Computed values

gaseous TiFCl3, name: trichlorofluorotitanium by binary-encounter-Bethe (BEB) theory on Hartree-Fock orbitals with an ωB97M-V threshold (remark: not checked against measurements; Hartree-Fock's electronic state may differ from DFT's) => peak electron-impact TICS 12.1 Å², electron energy at which the ionization cross section peaks 80 eV
gaseous Sb(OH)3, name: trihydroxoantimony by binary-encounter-Bethe (BEB) theory on Hartree-Fock orbitals with an ωB97M-V threshold (remark: not checked against measurements) => peak electron-impact TICS 8.74 Å², electron energy at which the ionization cross section peaks 86 eV
gaseous EtCOOH, name: propionic acid by binary-encounter-Bethe (BEB) theory on Hartree-Fock orbitals with an ωB97M-V threshold => peak electron-impact TICS 9.66 Å²
gaseous InCl2(NH3), name: amminedichloroindium by binary-encounter-Bethe (BEB) theory on Hartree-Fock orbitals with an ωB97M-V threshold (remark: not checked against measurements) => peak electron-impact TICS 13.3 Å², electron energy at which the ionization cross section peaks 72 eV
gaseous Ir(PF3), name: (trifluorophosphine)iridium by binary-encounter-Bethe (BEB) theory on Hartree-Fock orbitals with an ωB97M-V threshold (remark: not checked against measurements; Hartree-Fock's electronic state may differ from DFT's) => peak electron-impact TICS 11.4 Å², electron energy at which the ionization cross section peaks 89 eV
gaseous TaCl4(OiPr), name: tetrachloro(isopropoxo)tantalum by binary-encounter-Bethe (BEB) theory on Hartree-Fock orbitals with an ωB97M-V threshold (remark: not checked against measurements; Hartree-Fock's electronic state may differ from DFT's) => peak electron-impact TICS 24.0 Å², electron energy at which the ionization cross section peaks 76 eV
gaseous Ru(CO)3(NMe3), name: tricarbonyl(trimethylamine)ruthenium by binary-encounter-Bethe (BEB) theory on Hartree-Fock orbitals with an ωB97M-V threshold (remark: not checked against measurements; Hartree-Fock's electronic state may differ from DFT's) => peak electron-impact TICS 23.4 Å², electron energy at which the ionization cross section peaks 85 eV
gaseous TaOI2, name: diiodooxotantalum by binary-encounter-Bethe (BEB) theory on Hartree-Fock orbitals with an ωB97M-V threshold (remark: not checked against measurements; Hartree-Fock's electronic state may differ from DFT's) => peak electron-impact TICS 15.0 Å², electron energy at which the ionization cross section peaks 62 eV